Computed values

r²SCAN+rVV10 gives a free-standing (-111) slab of monoclinic (P21/c) Hf0.5Zr0.5O2 with 2 cation layers (bare, with alternating planes of hafnium and zirconium) (remark: not checked against measurements) a ⟨dM–O⟩ for μ_2-O at the lower-E_vac surface of 1.97 angstrom, a Bader charge averaged over O sites bound to 2 cations on the face of lower vacuum level of -1.21 e, a ⟨dM–O⟩ for μ_3-O at the lower-E_vac surface of 2.15 angstrom, a Bader charge averaged over O sites bound to 3 cations on the face of lower vacuum level of -1.34 e, a ⟨dM–O⟩ for μ_4-O at the lower-E_vac surface of 2.20 angstrom and a Bader charge averaged over O sites bound to 4 cations on the face of lower vacuum level of -1.35 e.